DFT results

Compound  Space group  System  Method  Remark  Defect formation energy [eV]
In5Ga2As3Sb4  Cm  neutral Ga vacancy (next to 3 As and 1 Sb), 42-atom cell, from the pure elements  PBEsol  doubtful  1.72
orthorhombic ordered InP₀.₅As₀.₅  No. 29  neutral arsenic antisite on the indium site (next to 1 As and 3 P), 32-atom host supercell, chemical potentials taken from the elemental phases  PBEsol  -  1.01
orthorhombic PdKRbBr₄  No. 47  neutral potassium antisite on the rubidium site, 28-atom host supercell, chemical potentials taken from the elemental phases  PBEsol  -  0.07
CaTaPd6  P4/mmm  neutral Ta vacancy, 32-atom cell, from the pure elements  PET-MAD-S 1.6 (machine-learned potential)  -  2.74
In3Al3P2Sb4  P1  neutral Sb vacancy (site 3 of 4), 24-atom cell, from the pure elements  PBEsol  -  1.77
orthorhombic Rh₅Ti₂Si  No. 55  neutral rhodium antisite on the silicon site, 32-atom host supercell, chemical potentials taken from the elemental phases  PBEsol  -  3.13
CaPdPtGe2  I-4m2  neutral Pt vacancy, 25-atom cell, from the pure elements  r²SCAN  -  1.52
tetragonal Nb₅Ge₂Sb  No. 140  neutral antimony antisite on the niobium site (11-fold site), 32-atom host supercell, chemical potentials taken from the elemental phases  PET-OMat-S (machine-learned potential)  -  2.44
In5Ga3As8  Pm  neutral In interstitial, 32-atom cell, from the pure elements  r2SCAN+rVV10  doubtful  3.28
cubic In₂Ag  No. 225  neutral indium vacancy, 24-atom host supercell, In-rich regime  r²SCAN  doubtful  1.06
NbRuIr2  P4/mmm  neutral Nb-on-Ru antisite, 32-atom cell, from the pure elements  HSE06  doubtful: it includes the strain energy of another functional's geometry  0.11
cubic Cu₅Mg  No. 216  neutral copper vacancy (6-fold site), 48-atom host supercell, Cu-rich regime  SOGGA  doubtful: it includes the strain energy of another functional's geometry  1.09
rhombohedral ordered Ge₀.₅Si₀.₅C  No. 160  neutral germanium vacancy, 28-atom host supercell, chemical potentials taken from the elemental phases  LDA  doubtful: it includes the strain energy of another functional's geometry  4.68
K4ThO4  C2/m  neutral O interstitial, 27-atom cell, from the pure elements  r²SCAN  -  -0.22
hexagonal SnZr₃Te₈  No. 186  neutral interstitial tin, 24-atom host supercell, chemical potentials taken from the elemental phases  SevenNet-l3i5 (machine-learned potential)  -  -1.01
ScMn4Al8  I4/mmm  neutral Al-on-Mn antisite, 26-atom cell, from the pure elements  rSCAN  doubtful: it includes the strain energy of another functional's geometry  0.03